{"compound": "Sr2PtPd3Ga4", "space_group": "P-4m2", "method": "r2SCAN", "volume per atom [Å3/atom]": 19.9}
{"compound": "CdHgSSe", "space_group": "P3m1", "system": "biaxial ε∥ = -2.4%, (0001) plane", "method": "MACE-MPA-0 (machine-learned potential)", "volume per atom [Å3/atom]": 27.8}
{"compound": "Cs2PF6", "space_group": "Fm-3m", "method": "mBEEF", "volume per atom [Å3/atom]": 21.0}
{"compound": "GaB3N4", "space_group": "Imm2", "system": "at p = 6 GPa", "method": "r²SCAN+D4", "volume per atom [Å3/atom]": 9.3}